Simulation summary

unsupported 8-cation-layer HfO2 (110) slab cleaved from the monoclinic P21/c phase, surface oxygen replaced by fluorine (2 F per O), 2 O exchanged per side per 38 Å² | LDA on r2SCAN+rVV10 geometries (remark: not checked against measurements) | surface formation energy (mean of both faces, relative to the crystal and free HF and H2O at 0 K): -0.25 J m-2 | E_form referenced to monoclinic P21/c bulk and free molecular HF and H2O at 0 K: -73.3 meV per cation | total-energy change per oxygen atom of the bare film replaced by 2 F, with uptake of HF and release of H2O (exothermic if negative): -2.325 eV | absolute vacuum-level difference between the two surfaces: 0.00 eV
unsupported 8-cation-layer ZrO2 (011) slab cleaved from the monoclinic P21/c phase, pristine surfaces, ε_biaxial = -1.5% | r2SCAN on r2SCAN+rVV10 geometries (remark: not checked against measurements) | surface formation energy (mean of both faces, relative to the equally strained crystal): 1.59 J m-2 | E_rel (ref. bulk m-phase, P21/c, at zero strain): 479.2 meV per cation | energy of the corresponding bulk at the same strain with respect to unstrained monoclinic (P21/c) bulk: 22.3 meV per cation | absolute vacuum-level difference between the two surfaces: 0.00 eV